Computed values

formula & symmetry & system & theory & remark & result \\
\hline
ZrS & P4/nmm, #129 & Bi substitutional on Zr, 1 of 16 replaced & LDA & doubtful: it includes the strain energy of another functional's geometry & substitutional energy 4.02 eV \\
Ti$_{4}$NO (110) surface & I4$_{1}$md, #109 & 12.3 Å thick film & SevenNet-0 (machine-learned potential) & doubtful: the cells may differ in a second way, such as a distortion that only some of them made, so their differences needn't come from the stated change & surface energy γ 1.82 J/m^2 \\
Ga$_{4}$Al$_{2}$P$_{3}$As$_{3}$ & Pm, #6 & Sn substitutional on Al (next to 2 As and 2 P), 1 of 4 replaced & HSE06 & doubtful: it includes the strain energy of another functional's geometry & substitutional energy 2.34 eV \\
CaNi$_{5}$Al$_{7}$ & Imm2, #44 & neutral Al vacancy (next to 8 Al, 1 Ca and 5 Ni), 26-atom supercell, referenced to the pure elements & HSE06 & doubtful: it includes the strain energy of another functional's geometry & defect formation energy 2.34 eV \\
Sc4IrNi2 & R-3m & (0001) surface, 21.5 Å film & mBEEF & - & work function Φ 2.72 eV \\
SrCa$_{5}$Zn$_{4}$ & P4/mmm, #123 & - & BEEF-vdW & doubtful: it includes the strain energy of another functional's geometry & formation energy -0.20 eV atom⁻¹ \\
Na$_{2}$CdSiSe$_{4}$ (100) surface & I$\bar{4}$2m, #121 & 11.2 Å thick film & LDA & - & ionization energy 6.04 eV \\
In$_{6}$PAs$_{2}$Sb$_{3}$ & P3m1, #156 & C substitutional on P, 1 of 4 replaced & r2SCAN & - & length of lattice vector a 4.412 Å; c 21.90 Å; average distance from the dopant site to its 4 nearest neighbors 2.293 Å; volumetric strain based on volume per atom -1.829 % \\
YZrP$_{2}$ (10$\bar{1}$0) surface & R$\bar{3}$m, #166 & 6.6 Å thick film & HSE06 & - & work function Φ 3.77 eV \\
Pd$_{2}$NiTe$_{6}$ (10$\bar{1}$0) surface & P$\bar{3}$1m, #162 & 11.9 Å thick film & r²SCAN+rVV10 & - & surface energy γ 0.80 J/m^2 \\
Mg$_{2}$NbIr & F$\bar{4}$3m, #216 & - & PET-OMat-S (machine-learned potential) & - & polycrystalline longitudinal sound velocity 5.059 km/s; transverse elastic wave velocity in the polycrystal 2.616 km/s; θ$_{D}$ from elastic constants 341.2 K \\
SrMg$_{5}$TeSe$_{5}$ & P1, #1 & - & HSE06 & - & formation energy -1.42 eV atom⁻¹ \\
VMo$_{3}$Ge$_{5}$Si$_{3}$ & Pm, #6 & Sn substitutional on Ge (site 1 of 5), 1 of 10 replaced & HSE06 & - & substitutional energy 0.77 eV \\
Ti$_{5}$WCo$_{4}$ & P4/mmm, #123 & - & SevenNet-l3i5 (machine-learned potential) & - & elastic stiffness constant C$_{44}$ 15.13 GPa; Hill-averaged Poisson ratio 0.435; polycrystalline longitudinal sound velocity 4.962 km/s; transverse elastic wave velocity in the polycrystal 1.679 km/s; θ$_{D}$ from elastic constants 237.3 K \\
CaYCuSTe$_{2}$ & Cmcm, #63 & Cl substitutional on Te, 1 of 12 replaced & HSE06 & - & calculated largest eigenvalue gap in the neighborhood of the Fermi level 1.178 eV; calculated gap between the highest occupied and lowest unoccupied levels 0.000 eV \\
Ti$_{2}$CoPd & P4/mmm, #123 & - & PBEsol & - & electronic DOS in a window of about ±0.4 eV centered on the Fermi energy 1.162 states/eV per atom; electron spin polarization in an energy window around E$_{F}$ 2.50 %; maximum atom-resolved spin moment 0.147 μB \\
Gd2S3-type Sc$_{2}$O$_{3}$ (100) surface & - & 8.4 Å thick film & r²SCAN+rVV10 & - & ionization energy 6.79 eV \\
RhSn$_{2}$ & I4/mcm, #140 & Cd substitutional on Sn, 1 of 16 replaced & LDA & - & electronic DOS in a window of about ±0.4 eV centered on the Fermi energy 0.432 states/eV per atom \\
NpAsS (100) surface & P4/nmm, #129 & 7.6 Å thick film & LDA & - & net magnetic moment μ 1.23 μ_B/atom \\
CdLaPd2 & R-3m & - & PBEsol & - & V/N 21.3 Å3/atom \\
Ti$_{5}$Ni$_{3}$ & P4/mmm, #123 & Mn substitutional on Ti (14-fold site), 1 of 20 replaced & MACE-MPA-0 (machine-learned potential) & - & substitutional energy 0.59 eV \\
CdHg$_{2}$ZnS$_{4}$ & I$\bar{4}$2m, #121 & - & HSE06 & - & length of lattice vector a 5.793 Å; c 11.53 Å; D$_{calc}$ 6.070 g/cm3; mean NN distance 2.435 Å; separation of the closest pair of atoms 2.363 Å \\
Ca$_{3}$Ag$_{2}$Zn$_{2}$P$_{4}$ & P$\bar{3}$m1, #164 & Y substitutional on Ca (next to 3 Ag, 6 P and 3 Zn), 1 of 9 replaced & vdW-DF-cx & - & electronic DOS in a window of about ±0.4 eV centered on the Fermi energy 0.216 states/eV per atom \\
In2Ga2Se3Te & Pm & sheet, 2 layers & PBEsol+D3(BJ) & doubtful & conduction band minimum below the vacuum level 4.61 eV \\
Ca$_{2}$RhZn$_{3}$ & R$\bar{3}$m, #166 & neutral Rh vacancy, 24 atoms per supercell & r2SCAN & - & mean outward displacement of first-shell atoms from the defect site 0.040 Å; maximum host-atom displacement 0.068 Å \\
LaAgSb & P6$_{3}$/mmc, #194 & Ge substitutional on Sb, 1 of 12 replaced & optB88-vdW & doubtful: it includes the strain energy of another functional's geometry & substitutional energy 0.67 eV \\
Ca$_{2}$CdSbBi (100) surface & Cmc2$_{1}$, #36 & 9.3 Å thick film & LDA & doubtful: it includes the strain energy of another functional's geometry & surface energy γ 0.88 J/m^2 \\
Mg$_{2}$PtPd & Cmmm, #65 & - & r2SCAN & - & electronic DOS in a window of about ±0.4 eV centered on the Fermi energy 0.228 states/eV per atom \\
SrHBr$_{2}$ & Pm, #6 & - & PBEsol & - & electron effective mass m* 0.55 m₀ \\
NaH$_{2}$I & P2$_{1}$/m, #11 & two-dimensional (2D) nanosheet, 3L & LDA & - & conduction band minimum below the vacuum level 2.03 eV \\
Pt$_{5}$NiCu$_{6}$ & Immm, #71 & neutral Cu vacancy (next to 4 Cu, 1 Ni and 7 Pt), 36 atoms per supercell & r2SCAN & - & mean outward displacement of first-shell atoms from the defect site -0.029 Å; maximum host-atom displacement 0.061 Å \\
HfTaNi$_{6}$ & P$\bar{6}$m2, #187 & neutral Ni vacancy (site 2 of 2), 24-atom supercell, referenced to the pure elements & MACE-MPA-0 (machine-learned potential) & - & defect formation energy 1.73 eV \\